La4BiAsSb2 (P2/m)
functional: DFT (r2SCAN)
remark: without LO-TO splitting
highest Γ-point phonon frequency: 153 cm⁻¹

LaPbSbO6 (P312), biaxially strained by +2% in the (11-20) plane
functional: DFT (r2SCAN)
remark: without LO-TO splitting
highest Γ-point phonon frequency: 645 cm⁻¹

CaLiSn (I4/mmm), using the CaLiBi cell parameters
functional: WC
remark: without LO-TO splitting
highest Γ-point phonon frequency: 325 cm⁻¹

InGa4As4P (Imm2)
functional: DFT-PBEsol
remark: without LO-TO splitting
highest Γ-point phonon frequency: 341 cm⁻¹

Mg2Cu6C (Fm-3m)
functional: DFT-PBEsol
remark: doubtful: two programs disagree under PBEsol; without LO-TO splitting
highest Γ-point phonon frequency: 553 cm⁻¹

HgAl2 (Fm-3m), using the AuAl2 cell parameters
functional: DFT-PBEsol
remark: without LO-TO splitting
highest Γ-point phonon frequency: 283 cm⁻¹

GaAl3P2Sb2 (R3m), shear strain of +2.4% between the [11-20] and [1-100] directions
functional: DFT (r2SCAN)
remark: without LO-TO splitting
highest Γ-point phonon frequency: 435 cm⁻¹

ordered Si2.5Ge0.5C2 (I-4m2)
functional: DFT (r2SCAN)
remark: without LO-TO splitting
highest Γ-point phonon frequency: 831 cm⁻¹